compound	space group	case	functional	remark	result
NbAg	P4/mmm	-	AM05	-	calculated E_g 0.0 eV
Sc5GaTe4	I4/m	external pressure of 2 GPa	DFT-LDA	-	density of states N(E) averaged over approximately E_F ± 0.2 eV 0.517 states/eV per atom
NaBrF2	R-3m	-3.6% biaxial strain in the (0001) plane	HSE06+BSE	-	electron–hole binding energy of the lowest direct excitonic state 2.406 eV
TaW3SSe7	P3m1	uniaxially strained by -0.5% along [11-20]	SCAN+rVV10	-	density of states N(E) averaged over approximately E_F ± 0.4 eV 0.201 states/eV per atom
GaSCl	Amm2	-	HSEsol	-	calculated E_g 3.8 eV
Mg2Ga2S5	P-3m1	+2% equibiaxial strain in (0001)	r2SCAN+D3(BJ)	-	strain energy E_s 7.316 meV atom⁻¹; avg. in-plane stress (+ = tension) 2.943 GPa
Y2Ni3	Cmce	-	HSE	without LO-TO splitting	maximum zone-center phonon frequency (no LO-TO splitting) 262 1/cm
KNiRhCl6	P-31m	-	GGA-PBEsol	-	D_calc 3.026 g/cm^3; avg. NN distance r_NN 2.408 Å; length of lattice vector a 6.117 Å; c lattice constant 14.00 Å
TiZr2C2	Immm	+1% biaxial strain in the (001) plane	DFT-LDA	-	density of states N(E) averaged over approximately E_F ± 0.2 eV 0.517 states/eV per atom
InGaS3	Cmc21	+2.4% equibiaxial strain in (010)	SevenNet-l3i5+D3(BJ) (machine-learned potential)	-	atomic volume 23 Å³/atom
ScWN3	C2/m	-	r²SCAN	-	calculated min. direct gap 1.104 eV
FeAlSi2	Cmcm	-	r²SCAN	-	length of lattice vector a 3.477 Å; unit-cell edge length b 8.325 Å; c lattice constant 7.071 Å; D_calc 4.510 g/cm^3; avg. NN distance r_NN 2.350 Å
CaMg2Ir	Cmcm	+1% (001) biaxial strain, out-of-plane dimension fixed	r²SCAN	-	avg. NN distance r_NN 2.795 Å; shortest Ir–X distance (X in the first shell) 2.716 Å; distance from iridium to the furthest atom in its first coordination sphere 3.079 Å
Fe2Pt7	P-31m	-	MACE-MPA-0 (machine-learned potential)	-	atomic volume 15 Å³/atom
RbMnP	P4/nmm	-	BEEF-vdW	doubtful: this method may have relaxed the cell to another structure than the given one	atomic volume 31 Å³/atom
V2ZrCo3	P4/mmm	-	HSEsol	-	calculated E_g 0.0 eV